First-principles data

InN6Sc4Y (space group Pm), neutral N vacancy (V(N)) (next to 2 In, 3 Sc and 1 Y), 24-atom supercell, referenced to the pure elements
functional: DFT-PBEsol
formation energy: 2.26 eV

Ga2In4P3Sb3 (space group P1), neutral In vacancy (V(In)) (site 4 of 4), 36-atom supercell, referenced to the pure elements
functional: PET-OMat-S (machine-learned potential)
formation energy: 1.23 eV